{"compound": "hexagonal K1 O2 Ta1", "space_group": "P6_3/mmc, #194", "method": "r2SCAN", "shear elastic modulus [GPa]": 104, "Young's modulus [GPa]": 258}
{"compound": "orthorhombic nickel difluoride", "space_group": "Pbcn, #60", "system": "(001) surface plane", "method": "r2SCAN", "surface energy σ [J/m²]": 0.86}
{"compound": "L-antimony(III) oxide fluoride", "space_group": "Pnma, #62", "method": "r2SCAN", "calculated Eg [eV]": 3.62}
{"compound": "orthorhombic K1 O10 Ti2 Tl1 V2", "space_group": "Pna2_1, #33", "method": "r2SCAN+U", "calculated Eg (direct) [eV]": 3.02}
{"compound": "cubic Al1 Be16 Li3 Pd4", "space_group": "P-43m, #215", "method": "r2SCAN", "smallest unscreened plasma frequency for any polarisation direction [eV]": 3.78, "max. eigenvalue of the ωp tensor [eV]": 3.78, "ωp,a [eV]": 3.78, "ωp,b [eV]": 3.78, "ωp (E ∥ c) [eV]": 3.78, "√⟨v_F²⟩ [10⁵ m/s]": 5.46}
{"compound": "tetragonal Ag3 Hf1 Pd2", "space_group": "P4/mmm, #123", "system": "(110) surface plane", "method": "PBEsol", "surface energy σ [J/m²]": 1.35}
{"compound": "Sr7Y2O10", "space_group": "R-3m", "method": "r2SCAN+rVV10", "ΔHf [eV/atom]": -3.26}
{"compound": "orthorhombic O2 Pb1 Pt1", "space_group": "Pccm, #49", "method": "r2SCAN with spin-orbit coupling", "signed inversion gap at the r2SCAN level (positive if normal, negative if inverted) [eV]": 0.83}
{"compound": "tetragonal Ag2 Ca1 La1 O4", "space_group": "P4/mmm, #123", "system": "(102) surface plane", "method": "r2SCAN", "work function Φ [eV]": 4.19}
{"compound": "tetragonal ordered Cs0.5Na3.5Br", "space_group": "P4/mmm, #123", "system": "(105) surface plane", "method": "r2SCAN+rVV10", "surface energy σ [J/m²]": 0.23}
{"compound": "trigonal B1 Cu2 Pm1 S4", "space_group": "P3_121, #152", "system": "temperature: 300", "method": "r2SCAN", "κL,c(300 K) from DFT (r2SCAN) + phonon BTE [W/m·K]": 2.02}
{"compound": "orthorhombic In1 Sb1 Te1", "space_group": "Pnma, #62", "system": "temperature: 600, bands: hse06, carriers: electrons, doping: 19", "method": "r2SCAN's bands fitted to HSE06's (with spin-orbit coupling)", "band gap used in the calculation (HSE06 with spin-orbit coupling) [eV]": 0.67}
{"compound": "Ta2NbNi2RuB4", "space_group": "Pmm2", "method": "PBEsol", "density [g cm⁻³]": 11.29, "decomposition energy ΔEd (compound minus competing phases) [meV per atom]": 53, "total density of states (TDOS) at EF [per eV per atom]": 0.54}
{"compound": "triclinic F24 H4 N1 Rh1 Zn4 Zr3", "space_group": "P1, #1", "method": "HSE06", "calculated Eg [eV]": 4.37}
{"compound": "LiTaN2", "space_group": "I-42d", "method": "r2SCAN", "density [g cm⁻³]": 6.83, "decomposition energy ΔEd (compound minus competing phases) [meV per atom]": 113, "cohesive energy (E_coh) [eV/atom]": 5.94}
{"compound": "tetragonal Al3 As2 Cu1 Te2", "space_group": "P-4m2, #115", "method": "r2SCAN", "ΔHf [eV/atom]": -0.51}